DFT results

- Ru(acac)2(CO)2* → Ru(CH3C(O)CHC(CH2)O)(acac)(CO)2* + H* step on ruthenium (0001) bearing 12.6 adsorbed Si atoms per nm², 1.59 nm² cell, acac: acetylacetonate: RPBE//rev-vdW-DF2 (remark: the layer has a lower arrangement that the search missed; the search may have missed a lower arrangement of the layer; DFT didn't follow the whole path) energy of the transition state relative to the gas-phase reactant 2.54 eV